DFT results

r2SCAN predicts that the calcium cobalt nickel silicide CaCoNiSi₂ [I-4m2] has a C44 of 90.56 GPa, a Poisson's ratio ν_H in the Hill approximation of 0.252, an isotropic aggregate V_P of 6.590 km/s, an aggregate shear-wave velocity V_S of 3.795 km/s and a Debye characteristic temperature from elastic data of 509.9 K. r2SCAN predicts that the Rh-Co-In-Al compound RhCoInAl [F-43m] (remark: doubtful: the cells may be in different spin or electronic states, so their differences needn't come from the stated change) has a C44 of 80.55 GPa.